DFT-r2SCAN run on rhombohedral ZrPd4Al3 intermetallic (space group R-3m, rhombohedral), (10-10) surface, t_film = 6.3 Å finished: work function φ = 4.0 eV
DFT-r2SCAN run on Zr3Fe2Cu intermetallic, (110) surface slab, ca. 9 Å thick finished: work function φ = 4.0 eV